Calculations on TiRu3RhAl3(110) surface (P4mm) (6.4 Å thick film) with GGA-PBEsol yield an electronic density of states near the Fermi level (within about 0.2 eV) of 0.907 states/eV per atom.
With r²SCAN-L, we obtain for V4Rh (C2/m) an electronic density of states near the Fermi level (within about 0.2 eV) of 0.848 states/eV per atom.
Calculations on the (11-20) surface of Zr2SbP (P63/mmc) (9.5 Å film) with GGA-PBEsol yield an electronic density of states near the Fermi level (within about 0.2 eV) of 0.453 states/eV per atom.
With HSE06 hybrid DFT, we obtain for La3Ni4Ga2 (C2/m) an electronic density of states near the Fermi level (within about 0.2 eV) of 0.561 states/eV per atom.
With GGA-PBEsol, we obtain for Sc4Ir2Rh(0001) surface (R-3m) (14.6 Å thick film) an electronic density of states near the Fermi level (within about 0.2 eV) of 0.537 states/eV per atom.
Calculations on the (100) surface of La3Pd (Pnma) (7.2 Å film) with rev-vdW-DF2 yield an electronic density of states near the Fermi level (within about 0.2 eV) of 1.271 states/eV per atom.
Calculations on TiRu3Al2(11-20) surface (P-3m1) (8.5 Å thick film) with GGA-PBEsol yield an electronic density of states near the Fermi level (within about 0.2 eV) of 0.743 states/eV per atom.
With BLYP, we obtain for TiRh5(100) surface (Cmmm) (3.8 Å thick film) an electronic density of states near the Fermi level (within about 0.2 eV) of 1.811 states/eV per atom.
With WC, we obtain for a (10-10) thin film of Zr3C2N (parent-cubic {211} orientation, with a thickness of about 8 Å) an electronic density of states near the Fermi level (within about 0.2 eV) of 0.598 states/eV per atom.
With GGA-PBEsol, we obtain for LaPt2PdSi2 (P-3m1) an electronic density of states near the Fermi level (within about 0.2 eV) of 0.423 states/eV per atom, a polycrystalline shear modulus in the Voigt-Reuss-Hill approximation of 51.39 GPa, a Young's modulus (Voigt–Reuss–Hill average) of 138.4 GPa, an elastic stiffness constant C11 of 258.1 GPa, an elastic stiffness constant C12 of 141.3 GPa and an elastic stiffness constant C13 of 102.2 GPa.
With GGA-PBEsol, we obtain for the (10-10) surface of MoNi5 (P-62m) (7.5 Å film) an electronic density of states near the Fermi level (within about 0.2 eV) of 1.228 states/eV per atom.
Calculations on Fe5Al4Si (P4/mmm) with GGA-PBEsol yield an electronic density of states near the Fermi level (within about 0.2 eV) of 1.014 states/eV per atom, a degree of spin polarisation around EF of -56.25 %, a polycrystalline shear modulus in the Voigt-Reuss-Hill approximation of 119.5 GPa, a Young's modulus (Voigt–Reuss–Hill average) of 299.4 GPa, an elastic stiffness constant C11 of 315.0 GPa and an elastic stiffness constant C12 of 152.5 GPa.